{"compound": "ordered Mg0.5Zn0.5I2", "space_group": "#10", "system": "two-dimensional crystal, 1 ML", "method": "r2SCAN+rVV10", "remark": "doubtful: it includes the strain energy of another functional's geometry", "heat of formation [eV atom⁻¹]": -1.09}
{"compound": "IrPd", "space_group": "P4/mmm", "method": "PW91", "density of electronic states g(E) within roughly 0.4 eV on either side of the Fermi level [states/eV per atom]": 1.395, "ΔH_mix from the Fm-3m end members Pd and Ir [meV/atom]": 186.8}
{"compound": "gallium aluminum arsenide Ga2AlAs3", "space_group": "#8", "method": "DFT-PBEsol", "a-axis length [Å]": 6.964, "b-axis lattice constant [Å]": 12.07, "lattice parameter c [Å]": 4.028}
{"compound": "ordered In0.5Ga0.5As0.5Sb0.5", "space_group": "#25", "method": "DFT-PBE", "frequency of the highest optical mode at Γ in the computed cell [cm⁻¹]": 213.9, "mixing enthalpy with respect to P-4m2 In2AsSb and P-4m2 Ga2AsSb [meV/atom]": 16.84}
{"compound": "Hf-Al compound Hf2Al3", "space_group": "#43", "system": "(100) surface plane, t_film = 9.5 Å", "method": "DFT-r2SCAN", "density of electronic states g(E) within roughly 0.2 eV on either side of the Fermi level [states/eV per atom]": 0.643}
{"compound": "NbS4Sb", "space_group": "#187", "system": "tungsten incorporated on the niobium sublattice, substituted fraction x = 1/4", "method": "PBE+D3(BJ)", "a-axis length [Å]": 3.389, "lattice parameter c [Å]": 12.07, "mean distance between the dopant and its 6 nearest neighbours [Å]": 2.444, "change in average atomic volume [%]": -0.746}
{"compound": "barium platinum antimonide BaPtSb", "space_group": "#187", "method": "DFT-PBE", "a-axis length [Å]": 4.599, "lattice parameter c [Å]": 4.946, "experiment": "a = 4.535, c = 4.884 Å (ordered AlB2 type)"}
{"compound": "La", "system": "(10-10) film, about 10 Å thick, with Sc for the outermost La", "method": "r2SCAN+rVV10", "density of electronic states g(E) within roughly 0.2 eV on either side of the Fermi level [states/eV per atom]": 1.894}
{"compound": "Cu-Al compound Cu2Al3", "space_group": "#164", "system": "neutral interstitial carbon atom, supercell of 30 atoms", "method": "DFT-PBE", "maximum host-atom displacement Δr_max [Å]": 0.390}
{"compound": "zirconium molybdenum iridium silicide ZrMoIr2Si2", "space_group": "#31", "system": "(100) surface plane, t_film = 7.6 Å", "method": "MACE-MPA-0 (machine-learned potential)", "surface energy γ [J m-2]": 2.48}
{"compound": "ordered In2S2.5Se0.5", "space_group": "#5", "method": "SevenNet-l3i5 (machine-learned potential)", "min. optical phonon freq. at Γ (imag. as negative) [cm⁻¹]": 42.76}
{"compound": "half-Heusler IrMnSb", "space_group": "F-43m", "method": "DFT-PBEsol", "a-axis length [Å]": 6.032, "experiment": "a = 6.164 Å (C1_b half-Heusler, 298 K)"}
{"compound": "CuAlTe2", "space_group": "I-42d", "system": "(110) surface, 6.5 Å film", "method": "DFT-PBE", "ionization potential (IP) [eV]": 5.14}
{"compound": "As2Ga3N", "space_group": "#156", "method": "MS2", "computed energy band gap [eV]": 0.00}
{"compound": "4H-stannic sulfide", "system": "two-dimensional crystal, 2-layer stack", "method": "optB86b-vdW", "ionization potential (IP) [eV]": 6.86, "experiment": "SnS2 (P-3m1): ionisation energy = 6.44 eV (single crystal, 300 K, slight surface contamination, possible band bending, XPS)"}
{"compound": "B2BeMg2O6", "space_group": "#34", "method": "HSE06@PBE", "computed energy band gap [eV]": 7.73}